First-principles data

substitutional W (Ni site) at the (101) twin boundary of NiSi in the MnP structure, 0.99 solute atoms/nm²; RPBE (remark: not checked against measurements; a lower structure may exist); segregation energy from the same sort of site in bulk NiSi (negative if bound) at the most stable site -0.15 eV